Calculated properties

Au5 Ba2 Si2 (space group P4/mmm, no. 123) was studied in DFT (r2SCAN), where its Ba 5d projected DOS at the Fermi level (states/eV per Ba atom) equals 0.47, its Au 5d projected DOS at the Fermi level (states/eV per Au atom) equals 0.036 and its Si 3p projected DOS at the Fermi level (states/eV per Si atom) equals 0.27.
Within DFT (r2SCAN), La1 Rh1 Sn1 (space group Pnma, no. 62) is found to have a La 5d projected DOS at the Fermi level (states/eV per La atom) of 0.27, a La 4f projected DOS at the Fermi level (states/eV per La atom) of 0.044, a Rh 4d projected DOS at the Fermi level (states/eV per Rh atom) of 0.19, a Sn 5s projected DOS at the Fermi level (states/eV per Sn atom) of 0.017 and a Sn 5p projected DOS at the Fermi level (states/eV per Sn atom) of 0.25.
Within DFT (r2SCAN), Ni2 Sn1 Zr2 (space group Cmmm, no. 65) is found to have a Zr 4d projected DOS at the Fermi level (states/eV per Zr atom) of 0.71, a Ni 3d projected DOS at the Fermi level (states/eV per Ni atom) of 0.33, a Sn 5s projected DOS at the Fermi level (states/eV per Sn atom) of 0.035 and a Sn 5p projected DOS at the Fermi level (states/eV per Sn atom) of 0.26.
Within DFT (r2SCAN), Ag1 Al3 Sc12 (space group P4/mmm, no. 123) is found to have a Sc 3d projected DOS at the Fermi level (states/eV per Sc atom) of 0.98, an Ag 4d projected DOS at the Fermi level (states/eV per Ag atom) of 0.079 and an Al 3p projected DOS at the Fermi level (states/eV per Al atom) of 0.19.